r²SCAN+rVV10 run on La2Bi (space group I4/mmm) finished: electronic DOS in a window of about ±0.4 eV centered on the Fermi energy = 1.115 states/eV per atom
DFT (PBE) run on LaZn (space group R-3m) finished: electronic DOS in a window of about ±0.4 eV centered on the Fermi energy = 0.944 states/eV per atom